DFT results

NaPtBr5 (C2/c) was studied in r2SCAN+rVV10, where its ΔHf equals -0.70 eV atom⁻¹.

Within r2SCAN, SrTaO2N (Pmn21) is found to have a ΔHf of -2.68 eV atom⁻¹.

Ba3SnP3 (Pnma, No. 62) was studied in r2SCAN+rVV10, where its ΔHf equals -1.08 eV atom⁻¹.

Within r2SCAN, SrMg4Au5 (P4/mmm, No. 123) is found to have a ΔHf of -0.61 eV atom⁻¹.

FeRh5Ga4 (P4/mmm, No. 123) was studied in r2SCAN, where its ΔHf equals -0.64 eV atom⁻¹.

Within r2SCAN+rVV10, BaCuAs (P213) is found to have a ΔHf of -0.85 eV atom⁻¹.

MnInHfS3 (Cmcm, No. 63) was studied in r2SCAN, where its ΔHf equals -1.15 eV atom⁻¹.

Cs2TlUI8 (P-1, No. 2) was studied in r2SCAN+U, where its ΔHf equals -1.15 eV atom⁻¹.

Within r2SCAN, Mg5Pt4Ga (P4/mmm, No. 123) is found to have a ΔHf of -0.75 eV atom⁻¹.

Within r2SCAN+U+rVV10, CoMoPoO6 (P21212, No. 18) is found to have a ΔHf of -1.54 eV atom⁻¹.

CmIr2P2 (P4/nmm, No. 129) was studied in r2SCAN, where its ΔHf equals -1.04 eV atom⁻¹.

Within r2SCAN, Y2Rh4Sn3 (Cmce) is found to have a ΔHf of -0.79 eV atom⁻¹.

CuCdPtO4 (Imma) was studied in r2SCAN+U, where its ΔHf equals -0.96 eV atom⁻¹.

Mg15Ga (P-6m2, No. 187) was studied in r2SCAN, where its ΔHf equals -0.01 eV atom⁻¹.

Ni5Si3 (Cmmm) was studied in r2SCAN, where its ΔHf equals -0.46 eV atom⁻¹.

Within r2SCAN+U+rVV10, Rb2NaCu2Br6 (C2/m) is found to have a ΔHf of -1.22 eV atom⁻¹.

Within r2SCAN, Rb2K2O(NO2)2 (Immm) is found to have a ΔHf of -1.01 eV atom⁻¹.

Within r2SCAN, ScCo4Sb2 (P42/mnm, No. 136) is found to have a ΔHf of -0.14 eV atom⁻¹.

La2Sc3Rh2 (C2/m, No. 12) was studied in r2SCAN, where its ΔHf equals -0.55 eV atom⁻¹.

Within r2SCAN+rVV10, C4H2F2N2O3 (P212121, No. 19) is found to have a ΔHf of -0.86 eV atom⁻¹.

Ag8Ga2Al (C2/m, No. 12) was studied in r2SCAN, where its ΔHf equals 0.00 eV atom⁻¹.

Within r2SCAN+U, Sr3CeTi4O12 (Pm) is found to have a ΔHf of -3.49 eV atom⁻¹.

Sr8Ag2Au (C2/m) was studied in r2SCAN, where its ΔHf equals -0.23 eV atom⁻¹.

Within r2SCAN, EuAgAs (P63/mmc) is found to have a ΔHf of -0.91 eV atom⁻¹.